1. F-43m phase of BAs with Si-for-B substitution at 3.12% of the B positions (doping level 1.1×10²¹ cm⁻³), periodic array of neutral dopants, at the undoped r2SCAN lattice, no spin-orbit coupling: r²SCAN (remark: not checked against measurements) dopant scattering strength for electrons 0.01 eV from the band edge at scattering vector 0.66 Å⁻¹, as rms matrix element times cell volume 17 eV Å³